Calculated properties

Calculations on Ca2Rh3ZnGe4 [P-4m2] with r2SCAN yield a Rh 4d PDOS per atom integrated over occupied states of 8.5, a rhodium 4d band centre (filled states only, Fermi level at zero) of -2.73 eV, a Zn 3d PDOS per atom integrated over occupied states of 9.9, a zinc 3d band centre (filled states only, Fermi level at zero) of -7.65 eV, a Ge 4s PDOS per atom integrated over occupied states of 1.5 and a germanium 4s band centre (filled states only, Fermi level at zero) of -9.10 eV.
Calculations on ScPt2Zn2 [P21/m] with r2SCAN yield a Sc 3d PDOS per atom integrated over occupied states of 2.0, a scandium 3d band centre (filled states only, Fermi level at zero) of -2.81 eV, a Pt 5d PDOS per atom integrated over occupied states of 9.2, a platinum 5d band centre (filled states only, Fermi level at zero) of -3.47 eV, a Zn 3d PDOS per atom integrated over occupied states of 10 and a zinc 3d band centre (filled states only, Fermi level at zero) of -7.56 eV.